Simulation summary

Compound; Space group; Case; Theory; Result
Li3BiO4; P2/c; -; DFT-PBE; net spin moment 0.00 Bohr magnetons per atom
BaMg2As2; I4/mmm; -; DFT-HSE06; theoretical bandgap 1.09 eV
Mn4SiO6; I-4; double counting: following, kelvin: 600; PBEsol+DMFT at 600 K, paramagnetic; "PM-phase electronic gap within DMFT 3.5 eV; max. long-lived local moment mz (DMFT, PM phase) 4.8 μB; largest instantaneous local magnetic moment along one axis from DMFT 4.86 μB"
BaLaTi2O6; Fm-3m; -; DFT-r2SCAN; "calculated density 6.24 g/cm³; E_coh per atom 6.71 eV per atom; DOS at the Fermi level 0.27 per eV per atom"
olivine-type sodium tetrachlorozincate; -; -; DFT-r2SCAN; "calculated density 2.40 g/cm³; decomposition energy ΔEd (compound minus competing phases) -20 meV/atom; E_coh per atom 3.07 eV per atom"
KAu3S2; R-3m; -; r2SCAN+rVV10; volume per atom 28.9 Å³/atom
Co2Al3F15; P2/m; -; r2SCAN+U; theoretical bandgap 2.31 eV
V7Al3; Cm; -; DFT-r2SCAN; volume per atom 14.3 Å³/atom
CaZnSi; P63/mmc; -; DFT-PBE; E_form -0.46 eV per atom
LiGdO2; P21/c; -; DFT-r2SCAN; volume per atom 11.5 Å³/atom
CsLiMgI4; I222; -; the RPA on the volume (on PBEsol's orbitals); volume in the random-phase approximation 43.76 Å³/atom
lutetium oxide bromide (LuOBr); Pmmn; -; r2SCAN+rVV10; "calculated density 6.69 g/cm³; decomposition energy ΔEd (compound minus competing phases) 51 meV/atom; E_coh per atom 6.11 eV per atom"